DFT results

With HSE, we obtain for a Ca–Ta defect pair (CaHf–TaHf) in monoclinic HfO2 (ground-state structure at each charge state q) (remark: the pair may not be bound; the supercell may bias an open shell's anisotropy; not checked against measurements) a lowest eigenvalue of the elastic dipole tensor in charge state -3, with the Fermi level at the VBM (positive for lattice expansion) of 6.7 eV, a middle of the three eigenvalues of the elastic dipole P, charge state q = -3, Fermi level pinned at the VBM, P > 0 for expansion of 10.5 eV and a P_max(q = -3, E_F = E_VBM), largest eigenvalue of the elastic dipole tensor (positive = expansion) of 22.3 eV. Calculations on the Ir interstitial (Ir_i) in gallium arsenide (GaAs) (ground-state structure at each charge state q) with HSE yield a lowest eigenvalue of the elastic dipole tensor in charge state -1, with the Fermi level at the VBM (positive for lattice expansion) of 6.5 eV, a middle of the three eigenvalues of the elastic dipole P, charge state q = -1, Fermi level pinned at the VBM, P > 0 for expansion of 7.0 eV and a P_max(q = -1, E_F = E_VBM), largest eigenvalue of the elastic dipole tensor (positive = expansion) of 9.4 eV. With r²SCAN, we obtain for an Al–Si defect pair (AlZr–SiHf) in hafnium zirconium oxide (HfZrO4) (Pc, monoclinic) (atomically ordered alloy, global-minimum geometry for each charge state q) (remark: not checked against measurements) a lowest eigenvalue of the elastic dipole tensor in charge state -1, with the Fermi level at the VBM (positive for lattice expansion) of -19.6 eV, a middle of the three eigenvalues of the elastic dipole P, charge state q = -1, Fermi level pinned at the VBM, P > 0 for expansion of -6.5 eV and a P_max(q = -1, E_F = E_VBM), largest eigenvalue of the elastic dipole tensor (positive = expansion) of 0.9 eV. Calculations on Mg on Si's site next to P on Si's site in α-quartz SiO2 (P3221) (in its lowest form at each charge) with DD-r²SCAN (remark: not checked against measurements) yield a lowest eigenvalue of the elastic dipole tensor in charge state -1, with the Fermi level at the VBM (positive for lattice expansion) of -2.4 eV, a middle of the three eigenvalues of the elastic dipole P, charge state q = -1, Fermi level pinned at the VBM, P > 0 for expansion of 0.3 eV and a P_max(q = -1, E_F = E_VBM), largest eigenvalue of the elastic dipole tensor (positive = expansion) of 8.1 eV. Calculations on Na on Cu's site next to Zn on Cu's site in Cu2O (Pn-3m) (in its lowest form at each charge) with r²SCAN (remark: not checked against measurements) yield a lowest eigenvalue of the elastic dipole tensor in charge state -1, with the Fermi level at the VBM (positive for lattice expansion) of 1.7 eV, a middle of the three eigenvalues of the elastic dipole P, charge state q = -1, Fermi level pinned at the VBM, P > 0 for expansion of 2.3 eV and a P_max(q = -1, E_F = E_VBM), largest eigenvalue of the elastic dipole tensor (positive = expansion) of 3.0 eV. With DD-r²SCAN, we obtain for a Cl–vacancy defect pair (ClC–VSi) in 4H-SiC (ground-state structure at each charge state q) (remark: not checked against measurements) a lowest eigenvalue of the elastic dipole tensor in charge state 0 (positive for lattice expansion) of 7.1 eV, a P_2 (q = 0), elastic dipole tensor eigenvalue with P_1 ≤ P_2 ≤ P_3 (positive for expansion) of 11.7 eV and a P_1 in the 0 charge state (elastic dipole principal values ordered P_1 ≥ P_2 ≥ P_3, positive for dilatation of the crystal) of 15.4 eV. Calculations on a F–vacancy defect pair (FN–VN) in c-BN (most stable configuration on the diffusion path) with r²SCAN (remark: the pair may not be bound; a rival form or path lies close; not checked against measurements) yield a lowest eigenvalue of the elastic dipole tensor in charge state +3, with the Fermi level at the VBM (positive for lattice expansion) of 8.6 eV, a middle of the three eigenvalues of the elastic dipole P, charge state q = +3, Fermi level pinned at the VBM, P > 0 for expansion of 9.6 eV and a P_max(q = +3, E_F = E_VBM), largest eigenvalue of the elastic dipole tensor (positive = expansion) of 10.4 eV. Calculations on the Zn–vacancy pair (ZnNi–VNi) in Ni (most stable configuration on the diffusion path) with RPBE (remark: this method missed its lab check) yield a lowest eigenvalue of the elastic dipole tensor (positive for lattice expansion) of -2.5 eV, an intermediate eigenvalue of the elastic dipole tensor (positive for lattice expansion) of -1.5 eV and an elastic dipole tensor, max. principal value (> 0 for expansion) of -1.0 eV. With r²SCAN, we obtain for the Se–vacancy pair (SeSi–VSi) in Si (ground-state structure at each charge state q) a lowest eigenvalue of the elastic dipole tensor in charge state -1, with the Fermi level at the VBM (positive for lattice expansion) of -15.7 eV, a middle of the three eigenvalues of the elastic dipole P, charge state q = -1, Fermi level pinned at the VBM, P > 0 for expansion of -5.2 eV and a P_max(q = -1, E_F = E_VBM), largest eigenvalue of the elastic dipole tensor (positive = expansion) of -3.9 eV. With HSEsol, we obtain for a Mg–Si defect pair (MgAl–SiAl) in alpha-Al2O3 (ground-state structure at each charge state q) (remark: not checked against measurements) a lowest eigenvalue of the elastic dipole tensor in charge state 0 (positive for lattice expansion) of 1.3 eV, a P_2 (q = 0), elastic dipole tensor eigenvalue with P_1 ≤ P_2 ≤ P_3 (positive for expansion) of 1.3 eV and a P_1 in the 0 charge state (elastic dipole principal values ordered P_1 ≥ P_2 ≥ P_3, positive for dilatation of the crystal) of 1.4 eV. With HSE, we obtain for Cd replacing Ga (CdGa) in beta-Ga2O3 (ground-state structure at each charge state q) (remark: the supercell may bias an open shell's anisotropy; not checked against measurements) a lowest eigenvalue of the elastic dipole tensor in charge state +1, with the Fermi level at the VBM (positive for lattice expansion) of 7.0 eV, a middle of the three eigenvalues of the elastic dipole P, charge state q = +1, Fermi level pinned at the VBM, P > 0 for expansion of 11.0 eV and a P_max(q = +1, E_F = E_VBM), largest eigenvalue of the elastic dipole tensor (positive = expansion) of 11.7 eV. With DD-r²SCAN, we obtain for Be on C's site next to interstitial H in C (Fd-3m) (in its lowest form at each charge) a lowest eigenvalue of the elastic dipole tensor in charge state 0 (positive for lattice expansion) of 9.2 eV, a P_2 (q = 0), elastic dipole tensor eigenvalue with P_1 ≤ P_2 ≤ P_3 (positive for expansion) of 22.0 eV and a P_1 in the 0 charge state (elastic dipole principal values ordered P_1 ≥ P_2 ≥ P_3, positive for dilatation of the crystal) of 24.0 eV. Calculations on an As–Zn defect pair (AsN–ZnGa) in gallium nitride (GaN) (ground-state structure at each charge state q) with HSE (remark: not checked against measurements) yield a lowest eigenvalue of the elastic dipole tensor in charge state 0 (positive for lattice expansion) of 16.4 eV, a P_2 (q = 0), elastic dipole tensor eigenvalue with P_1 ≤ P_2 ≤ P_3 (positive for expansion) of 23.1 eV and a P_1 in the 0 charge state (elastic dipole principal values ordered P_1 ≥ P_2 ≥ P_3, positive for dilatation of the crystal) of 24.5 eV. With HSE, we obtain for S on N's site next to S on N's site in wurtzite AlN (P63mc) (in its lowest form at each charge) (remark: not checked against measurements) a lowest eigenvalue of the elastic dipole tensor in charge state -1, with the Fermi level at the VBM (positive for lattice expansion) of 39.8 eV, a middle of the three eigenvalues of the elastic dipole P, charge state q = -1, Fermi level pinned at the VBM, P > 0 for expansion of 40.6 eV and a P_max(q = -1, E_F = E_VBM), largest eigenvalue of the elastic dipole tensor (positive = expansion) of 45.8 eV. Calculations on Re replacing Zn (ReZn) in zinc oxide (ZnO) (ground-state structure at each charge state q) with DD-r²SCAN (remark: not checked against measurements) yield a lowest eigenvalue of the elastic dipole tensor in charge state +3, with the Fermi level at the VBM (positive for lattice expansion) of 12.0 eV, a middle of the three eigenvalues of the elastic dipole P, charge state q = +3, Fermi level pinned at the VBM, P > 0 for expansion of 19.7 eV and a P_max(q = +3, E_F = E_VBM), largest eigenvalue of the elastic dipole tensor (positive = expansion) of 19.7 eV. With DD-r²SCAN, we obtain for Sn on In's site next to a vacancy of Ga in CuAu-I ordered InGaAs2 (P-4m2) (an ordered alloy, in its lowest form at each charge) (remark: not checked against measurements) a lowest eigenvalue of the elastic dipole tensor in charge state -2, with the Fermi level at the VBM (positive for lattice expansion) of -6.7 eV, a middle of the three eigenvalues of the elastic dipole P, charge state q = -2, Fermi level pinned at the VBM, P > 0 for expansion of -6.1 eV and a P_max(q = -2, E_F = E_VBM), largest eigenvalue of the elastic dipole tensor (positive = expansion) of -3.9 eV. Calculations on a C–Ta defect pair (CO–TaZr) in monoclinic ZrO2 (ground-state structure at each charge state q) with HSE (remark: not checked against measurements) yield a lowest eigenvalue of the elastic dipole tensor in charge state -1, with the Fermi level at the VBM (positive for lattice expansion) of -1.4 eV, a middle of the three eigenvalues of the elastic dipole P, charge state q = -1, Fermi level pinned at the VBM, P > 0 for expansion of -0.3 eV and a P_max(q = -1, E_F = E_VBM), largest eigenvalue of the elastic dipole tensor (positive = expansion) of 3.9 eV. With RPBE, we obtain for S at a substitutional site (SAl) in Al (remark: the same calculation in PBEsol missed its lab check) a lowest eigenvalue of the elastic dipole tensor (positive for lattice expansion) of 1.9 eV, an intermediate eigenvalue of the elastic dipole tensor (positive for lattice expansion) of 4.0 eV and an elastic dipole tensor, max. principal value (> 0 for expansion) of 4.0 eV. With r²SCAN, we obtain for a Si–vacancy defect pair (SiHf–VHf) in hafnon (HfSiO4) (ground-state structure at each charge state q) (remark: not checked against measurements) a lowest eigenvalue of the elastic dipole tensor in charge state -2, with the Fermi level at the VBM (positive for lattice expansion) of 2.0 eV, a middle of the three eigenvalues of the elastic dipole P, charge state q = -2, Fermi level pinned at the VBM, P > 0 for expansion of 11.6 eV and a P_max(q = -2, E_F = E_VBM), largest eigenvalue of the elastic dipole tensor (positive = expansion) of 24.9 eV. Calculations on the N interstitial (N_i) in tetragonal rutile SnO2 (most stable configuration on the diffusion path) with GGA-PBEsol (remark: a rival form or path lies close; the supercell may bias an open shell's anisotropy; not checked against measurements) yield a lowest eigenvalue of the elastic dipole tensor in charge state +1, with the Fermi level at the VBM (positive for lattice expansion) of -1.9 eV, a middle of the three eigenvalues of the elastic dipole P, charge state q = +1, Fermi level pinned at the VBM, P > 0 for expansion of 13.6 eV and a P_max(q = +1, E_F = E_VBM), largest eigenvalue of the elastic dipole tensor (positive = expansion) of 22.2 eV. Calculations on a N–Si defect pair (NGe–SiGe) in Ge (ground-state structure at each charge state q) with HSE yield a lowest eigenvalue of the elastic dipole tensor in charge state -1, with the Fermi level at the VBM (positive for lattice expansion) of -18.2 eV, a middle of the three eigenvalues of the elastic dipole P, charge state q = -1, Fermi level pinned at the VBM, P > 0 for expansion of -17.6 eV and a P_max(q = -1, E_F = E_VBM), largest eigenvalue of the elastic dipole tensor (positive = expansion) of 2.4 eV. Calculations on the Au interstitial (Au_i) in zircon-type ZrSiO4 (most stable configuration on the diffusion path) with r²SCAN (remark: a rival form or path lies close; not checked against measurements) yield a lowest eigenvalue of the elastic dipole tensor in charge state -1, with the Fermi level at the VBM (positive for lattice expansion) of 16.0 eV, a middle of the three eigenvalues of the elastic dipole P, charge state q = -1, Fermi level pinned at the VBM, P > 0 for expansion of 22.0 eV and a P_max(q = -1, E_F = E_VBM), largest eigenvalue of the elastic dipole tensor (positive = expansion) of 25.4 eV. Calculations on F on O's site next to F on O's site in cubic Sc2O3 (Ia-3) (in its lowest form at each charge) with r²SCAN (remark: not checked against measurements) yield a lowest eigenvalue of the elastic dipole tensor in charge state 0 (positive for lattice expansion) of 3.4 eV, a P_2 (q = 0), elastic dipole tensor eigenvalue with P_1 ≤ P_2 ≤ P_3 (positive for expansion) of 4.8 eV and a P_1 in the 0 charge state (elastic dipole principal values ordered P_1 ≥ P_2 ≥ P_3, positive for dilatation of the crystal) of 9.5 eV. Calculations on N on O's site next to Si on Y's site in cubic Y2O3 (Ia-3) (in its lowest form at each charge) with r²SCAN (remark: not checked against measurements) yield a lowest eigenvalue of the elastic dipole tensor in charge state -2, with the Fermi level at the VBM (positive for lattice expansion) of -3.6 eV, a middle of the three eigenvalues of the elastic dipole P, charge state q = -2, Fermi level pinned at the VBM, P > 0 for expansion of -1.5 eV and a P_max(q = -2, E_F = E_VBM), largest eigenvalue of the elastic dipole tensor (positive = expansion) of 12.0 eV.